Simulation summary

| Crystal | System | Functional | Remark | Result |
|---|---|---|---|---|
| Ge(100)-(2×1):H with one H per dimer atom | etch step (*Ge)2(*GeH)GeF + H2O(g) → (*Ge)2GeF(OH) + *GeH2 (H2O breaking the Ge-Ge dimer bond), 1.28 nm² surface cell | HSE06-D3(BJ)//r2SCAN+rVV10 | not checked against measurements | binding energy of the reactant to the surface (negative if bound) -0.41 eV |
| 5-fold site on the GaF3(01-12) surface | ligand transfer F* + AlCl3 → Cl* + AlFCl2, which hands Cl to a top Ga atom (originally bonded to 5 F), 2.01 nm² surface cell | rev-vdW-DF2//r2SCAN+rVV10 | not checked against measurements | initial-state adsorption energy E_ads (negative values indicate binding) -2.04 eV |